Calculated properties

crystal & symmetry & case & theory & remark & result \\
\hline
amorphous mixed oxide of indium, gallium and zinc in the atomic proportions 3:1:1 & - & In atom (bonded to 5 O and 1 H; to 6 O without the defect; 2.01 Å from the defect) at an O vacancy holding one H (charge +1; as H on metal; the missing O was bonded to 3 In and 1 Zn; nearest metals In at 2.1 Å, In at 2.2 Å, Zn at 2.6 Å, In at 2.7 Å and Zn at 2.9 Å) & HSE06 on r²SCAN geometries & such values missed their lab check, which had only other elements; a learned potential made the glass & quadrupole coupling C_Q of ¹¹⁵In -119 MHz \\
gaseous InH3(OMe2) & - & name: (dimethyl ether)trihydridoindium & binary-encounter-Bethe (BEB) theory on G0W0 levels//ωB97X-D3(BJ) & not checked against measurements & electron energy at the peak of the ionization cross section 76 eV \\
amorphous SiO$_{2}$ bearing 1.4 free OH groups per nm² & - & ligand transfer O* + POCl3 → O-POCl2* + Cl*, which hands Cl to a top Si atom (originally bonded to 4 O), 1.45 nm² cell & ωB97M-V//r²SCAN+rVV10 with a CCSD(T) cluster correction & not checked against measurements; one patch of a glass that a learned potential made; the site is in a strained three-membered ring; the surface is metastable, as it has a lower form & adsorption energy before reaction (negative if bound) -0.90 eV; reaction energy (from the separated reactants to the product) -2.06 eV \\
beta-Ga$_{2}$O$_{3}$ & - & silicon-lithium pair (SiGa–LiGa), in its lowest form at each charge & HSE06 & not checked against measurements & change in formation energy at a hydrostatic volume change of -1.5% (charge -1, Fermi level at the valence band top) -31 meV; change in formation energy at a hydrostatic volume change of +1.5% (charge -1, Fermi level at the valence band top) 16 meV; change in formation energy at -2% biaxial strain in the (001) plane (charge -1, Fermi level at the valence band top) -57 meV; change in formation energy at +2% biaxial strain in the (001) plane (charge -1, Fermi level at the valence band top) -131 meV; change in formation energy at -1% strain under uniaxial stress along [100] (charge -1, Fermi level at the valence band top) 7 meV; change in formation energy at +1% strain under uniaxial stress along [100] (charge -1, Fermi level at the valence band top) -15 meV \\
amorphous mixed oxide of indium, gallium and zinc in the atomic proportions 1:3:6 & - & O atom (bonded to 1 Ga and 3 Zn; 3.66 Å from the defect) at interstitial H (charge -1; as H on metal; nearest metals In at 1.8 Å, Zn at 1.9 Å, Zn at 2.5 Å, Zn at 3.0 Å and Zn at 3.0 Å) & HSE06 on r²SCAN geometries & such values missed their lab check; a learned potential made the glass; usually not the lowest form at this charge; the sign means little, as η is near 1 & quadrupole coupling C_Q of ¹⁷O -2.95 MHz \\
C_O substitution in the TiN(001)/amorphous HfO$_{2}$/TiN(001) sandwich & - & 2.3 Å from the electrode's outer plane at interface 1, at a site bonded to 2 Hf + 1 Ti, 8.6×10¹³ per cm² & LAK & one site in one model; includes another atom's leaving its site; includes a wider rearrangement of the stack; not checked against measurements & formation energy at the electrode's Fermi level (against graphite and O2 molecules) 4.81 eV \\
3C-SiC & F$\bar{4}$3m, no. 216 & manganese dopant on a silicon site (MnSi), neutral, 3 unpaired electrons & HSE06 & rough, as its electronic state depends on the k-points; rough, as a distortion around the defect is nearly unstable & on-site force constant of Mn (softest direction) 17.9 eV/Å²; on-site force constant of Mn (intermediate direction) 18.6 eV/Å²; on-site force constant of Mn (stiffest direction) 18.6 eV/Å² \\
interstitial H in amorphous In-Si oxide (In:Si = 5:1) & - & charge -1, as a hydroxyl whose O is bonded to In at 2.15 Å, In at 2.29 Å, In at 2.52 Å, with the next O 2.35 Å from H & r2SCAN & a learned potential made the glass; this method's wavenumbers just missed their lab check & harmonic O-H stretch wavenumber 3616 cm-1; O-H bond length 0.973 Å; Bader charge of H 0.57 e \\
monoclinic HfO$_{2}$ & P2$_{1}$/c, no. 14 & tungsten-tin pair (WHf–SnHf), charge -2, spin 1, about C1 symmetry, nucleus: Hf with 7 O at 2.06 to 2.26 Å, 3.39 Å from the atom with the most spin & PBEsol on HSE06 geometries & - & net spin on the atom (in its Voronoi cell) 0.009 electrons \\
the product complex of the gas-phase protolysis Ru(EtCp)(dmpd) + HI → Ru(dmpd)I + EtCpH & - & singlet; EtCpH: 1-ethylcyclopentadiene, dmpd: 2,4-dimethylpentadienyl & ωB97X-D3(BJ) & - & H-C distance (bond that the reaction forms) 1.09 Å; H-C Mayer bond order (bond that the reaction forms) 0.94 \\
amorphous ternary oxide containing gallium and zinc in a mole ratio of 5 to 1 & - & O atom (bonded to 3 Ga; 2.86 Å from the defect) at an O vacancy with one H 2.2 Å away (charge -1; as H on metal; the missing O was bonded to 2 Ga and 1 Zn; the metals nearest to the vacant site are Ga at 1.6 Å, Ga at 1.7 Å, Zn at 2.4 Å, Ga at 3.0 Å and Ga at 3.1 Å) & r2SCAN & not checked against measurements; a learned potential made the glass; metals trap two of the electrons; without the cell's charged background, about 0.2 eV higher per unit of positive charge; with the core hole its sign may differ & initial-state O 1s binding-energy shift (relative to its element's mean in the defect-free film) 0.48 eV; initial-state O 1s binding-energy shift (relative to the same atom without the defect) 0.10 eV \\
B-Nb$_{2}$O$_{5}$ & - & beryllium dopant on a niobium site (BeNb) & DD-RSH-CAM & - & transition level above valence band (+3/+2) 1.65 eV; transition level below conduction band (+3/+2) 3.17 eV; transition level above valence band (+2/0) 1.79 eV; transition level below conduction band (+2/0) 3.02 eV \\
the reaction Ru(acac)3* → Ru(acac)2* + acac* on Ru(10-15) precovered with 10.6 B per nm² & - & 1.69 nm² cell, acac: acetylacetonate & RPBE//rev-vdW-DF2 & the surface itself rearranges; the search may have missed a lower arrangement of the layer; the clean surface was searched harder than the layer; DFT didn't follow the whole path; it binds differently on the clean surface & energy of the transition state less that on the clean surface, both relative to the gas 1.19 eV \\
zircon (ZrSiO$_{4}$) & - & phosphorus-fluorine pair (PSi–FO), charge +1, spin 1/2, about Cs symmetry, nucleus: Zr with 7 O at 2.11 to 2.27 Å and 1 F at 2.23 Å, 3.53 Å from the atom with the most spin & HSE06 & this charge is never the stable one & quadrupole coupling eQVzz/h of ⁹¹Zr -25.3 MHz; field-gradient asymmetry η 0.71; net spin on the atom (in its Voronoi cell) 0.013 electrons; net s spin on the atom (in its PAW sphere) 0.003 electrons; net p spin on the atom (in its PAW sphere) 0.001 electrons; net d spin on the atom (in its PAW sphere) 0.009 electrons \\
Co & P63/mmc & step along [-12-10] on the (10-10) surface, unreconstructed, terrace ending in a close pair of planes, one layer high, from the vicinal (30-31) surface with terraces 11.9 Å wide, lowest-energy edge termination in PBEsol, whose least coordinated atom is Co with 8 neighbours & LDA on rescaled PBEsol geometries & the same calculation in r2SCAN+rVV10 missed its lab check & step formation energy per period 334 meV; step formation energy per length 137.5 meV/Å \\
F diffusion in tetragonal MoSi$_{2}$ from the subsurface toward the Si-terminated (112) facet & - & the most weakly bound atom of an adsorbed layer of 4.8 F atoms/nm² (4 per cell), with the others left on the surface, from its most stable site 2.15 to 4.3 Å deep to that up to 2.15 Å deep & BEEF-vdW on rescaled rev-vdW-DF2 geometries & not checked against measurements; metastable, as a structure with a displaced host atom lies lower; not the effective barrier, as the route passes a lower minimum that would trap the atom & energy of the saddle point relative to the starting site (without zero-point energy) 1.15 eV \\